First-principles data

Crystal, System, Method, Remark, Integral adsorption energy per adsorbate at 9.9 nm⁻² (negative if bound) [eV], Integral adsorption energy per adsorbate at 10.9 nm⁻² (negative if bound) [eV]
an adlayer of CH3 on Al/Rh-terminated RhAl(110), 1.01 nm² cell, rev-vdW-DF2, not checked against measurements, -1.62, -1.44